calcium zirconate (CaZrO₃) (Cmcm), (010) slab, 5.2 Å film by r2SCAN → surface energy 1.82 J/m2
Al₄FeSc₂Ge₂ (100) (I4/mmm), 4.0 Å film by r2SCAN → magnetic moment per atom 0.30 μB/atom
In3PAs2 (Pm) by MACE-MPA-0 (machine-learned potential) → bulk modulus 58 GPa
AlAg₄Mg₃ (I4/mmm), point defect Au_Mg (14-fold site), 3.7% Au by r2SCAN+SOC → DOS within ~0.4 eV of EF 0.219 states/eV per atom
RuFeBe₂Si₂ (Amm2) by HSE06 → calculated bandgap 0.96 eV
Al₄GaAs₄Sb (100) (I-4m2), 6.1 Å film by HSE06 → average nearest-neighbour interatomic distance 2.470 Å, film thickness t from the outermost nuclear positions 4.863 Å, minimum atomic pair distance r_min 2.438 Å
Cu₅Au₂Pd₄ (100) (C2/m), 19.2 Å film by OFR2 (remark: doubtful: it includes the strain energy of another functional's geometry) → surface energy 1.71 J/m2
CrVO4-type indium phosphate (Cmcm), point defect Tl_In, 1 in 6 by PET-OMat-S+D3(BJ) (machine-learned potential) → energy of substitution 2.54 eV
ordered SnS₁.₅Te₀.₅ (P3m1), point defect Vac_S[0] (site 4 of 6), 48-atom cell, from the pure elements by r2SCAN (remark: doubtful: it includes the strain energy of another functional's geometry) → formation energy 1.81 eV
Mg3Y3IrAgCu (P3), neutral Ir-on-Mg antisite, 27-atom cell by PBEsol → DOS within ~0.4 eV of EF 0.708 states/eV per atom
Pb₄O₂SBr₂ (C2/m), sheet, 2 layers by HSE12+SOC (remark: doubtful) → effective mass of electrons 0.32 mₑ
La3RhPt2In3 (P31m), Pb substituting for In, 1 in 9 by r2SCAN → energy of substitution 0.10 eV
Rh₄YLaSi₄ (P4/mmm), point defect Rh_La[0], 40-atom cell, from the pure elements by HSE06 (remark: doubtful: it includes the strain energy of another functional's geometry) → formation energy 3.05 eV
CuRhSr₂O₆, (100) film, about 10 Å thick by LDA → magnetic moment per atom 0.18 μB/atom
Cu₆SrBaO₈ (Immm) by r2SCAN+D4 → maximum local spin moment 0.570 Bohr magnetons
SnRuCe (001) (C2/m), 14.4 Å film by N12 → work function Φ 3.73 eV